DFT (r2SCAN) predicts that an In atom (with a share of the trapped electrons; neighbours O at 2.16, 2.16, 2.32 and 2.52 Å; nearest metal Ga at 2.70 Å; 1.8 Å from the defect) at an O vacancy (charge 0; the missing O was bonded to 2 In and 1 Ga; nearest metals Ga at 1.6 Å, In at 1.8 Å, In at 2.4 Å, Ga at 3.4 Å and In at 3.6 Å) in low-density amorphous structure of InGaZnO₄ at 4.75 grams per cubic centimetre (remark: not checked against measurements; a learned potential made the glass; with the core hole its sign may differ) has an In 1s binding energy shift in the initial-state approximation, relative to the In mean in the pristine film of 0.64 eV and a ΔE_B(In 1s, initial state) with respect to the same site in the defect-free cell of 0.14 eV.